DFT results

LDA run on GeAsSe, 2D sheet, under an in-plane biaxial strain of +2% finished: electron affinity χ = 4.23 eV
LDA run on BiSbSe3, 2D sheet (remark: doubtful) finished: electron affinity χ = 5.26 eV
PBE+D3(BJ) run on InBi2Sb3Te9, 2D sheet (remark: doubtful) finished: electron affinity χ = 4.47 eV
LDA run on ordered GaTe0.5Se0.5, 2D sheet (remark: doubtful) finished: electron affinity χ = 3.99 eV
PBE+D3(BJ) run on ordered Cd0.5Mg0.5Cl2, 2D sheet, under an in-plane biaxial strain of +0.8% finished: electron affinity χ = 3.76 eV
r2SCAN run on GaS, 2D sheet finished: electron affinity χ = 3.64 eV
PBEsol run on TiSnF8, sheet, -1% biaxial strain in its plane finished: electron affinity χ = 6.55 eV
PBEsol+D3(BJ) run on BiSbTe3, 2D sheet finished: electron affinity χ = 4.11 eV
LAK run on SnBa3O4, 2D sheet, uniaxial strain of +2% parallel to the shortest primitive vector, no Poisson relaxation (remark: doubtful) finished: electron affinity χ = 3.17 eV
PBE run on As2S3, sheet finished: electron affinity χ = 4.58 eV
HSE06 run on SnZrHfS6, 2D sheet, under an in-plane biaxial strain of +2.4% finished: electron affinity χ = 5.85 eV
WC run on PbSeO3, sheet finished: electron affinity χ = 5.27 eV
PBEsol run on GeO, 2D sheet finished: electron affinity χ = 3.50 eV
r2SCAN run on P, 2D sheet finished: electron affinity χ = 4.20 eV
HSE06@PBE run on GaTe, 2D sheet finished: electron affinity χ = 3.52 eV
HSE06 run on Bi2Se3, 2D sheet, under an in-plane biaxial strain of +1% finished: electron affinity χ = 5.14 eV